* Cu4InPb5Ti6 (space group Amm2): PBEsol (remark: doubtful: the cell and its end members may not have kept one structure) formation energy referenced to the P-62m phases of Ti3Cu2In3 and Ti3Cu2Pb3 1.089 meV/atom